Calculated properties

formula; system; theory; remark; average bond length for the stretching mode [Å]
pristine Ru(0001); "band of the symmetric Ti-Cl stretch of Cl bonded to Ru and Ti (mixed with the Ti-Cl stretch of Cl bonded to two Ru and Ti; Ru-Ti stretch of Ti bonded to three Cl and Ru; one mode per cell) at the reacting site after the step TiCl4 → TiCl3* + Cl*, computational cell 1.0 nm² in area"; rev-vdW-DF2; the product may have lower forms; 2.334